DFT results

Compound  Case  Method  Remark  Result
β-Si3N4(0001) termination carrying 6.0 OH + 6.0 NH per nm²  C atom (in C12H33N4Zr; bonded to 3 H and N; C-N 1.44 Å; one of 3 alike) of reacted Zr(NEtMe)4 (turned into C12H33N4Zr (with H from the slab, on O)), coverage 0.67 per nm²  r2SCAN ΔSCF on r2SCAN+rVV10 geometries  not checked against measurements; the surface is metastable, as it has a lower form; other products may be lower  ΔEB C 1s relative to Zr(NEtMe)4 in the gas phase, C with 3 H and N neighbours, averaged over 4 atoms -0.06 eV; initial-state part of the C 1s shift (relative to C bonded to 3 H and N in gaseous Zr(NEtMe)4, a mean over 4 such atoms) 1.00 eV; final-state (screening) part of the C 1s shift (relative to C bonded to 3 H and N in gaseous Zr(NEtMe)4, a mean over 4 such atoms) -1.06 eV
a-Al2O3 with OH coverage of 7.2 nm⁻²  C atom (in C2H5Zn; bonded to 3 H and C) of the adsorbed product of the step O-H* + ZnEt2 → O-ZnEt* + C2H6, coverage 0.90 per nm²  HSE06 ΔSCF on r2SCAN+rVV10 geometries  not checked against measurements; one small patch, and a learned potential made the glass; the surface is metastable, as it has a lower form; the product may have lower forms  C 1s core-level shift (CLS) relative to C bonded to 3 H and C in gas-phase ZnEt2 -0.27 eV
OH-terminated α-cristobalite SiO2(101) bearing 4.9 single Si–OH groups per square nanometer  C atom (in C4H10AlO3; bonded to 2 H, C and Al; one of 2 alike) of the adsorbed product of the step O-AlEt2* + O3 → O-AlEt(CH2CH2-OOOH)* (earlier: AlEt3 monomer binds at O-H and loses Et as C2H6), coverage 0.61 per nm²  PBEsol ΔSCF on r2SCAN+rVV10 geometries  not checked against measurements; the product may have lower forms  XPS chemical shift of C 1s with respect to C bound to 2 H, C and Al in gaseous triethylaluminium -0.21 eV
monoclinic HfO2(-111) hydroxylated to 2.3 bridged and 2.3 terminal OH groups/nm²  C atom (in C9H17HfN2O3; bonded to H, 2 C and Hf; C-C 1.38 to 1.42 Å, C-Hf 2.52 Å) of the adsorbed product of the step O-Hf(C5H5)(NMe2)2* + O3 → O-Hf(NMe2)2(C5H5O3)* (earlier: HfCp(NMe2)3 binds at O-H and loses NMe2 as HNMe2), coverage 0.76 per nm²  PBEsol ΔSCF on r2SCAN+rVV10 geometries  not checked against measurements; the product may have lower forms  ΔEB(C 1s) vs. C bonded to H, 2 C and Hf in HfCp(NMe2)3(g) 0.00 eV